Crystal & Symmetry & System & Method & Ionization potential [eV] \\
\hline
SnPtSe$_4$ & C2/m & 2D form, 2-layer-thick film & HSE06 & 5.98 \\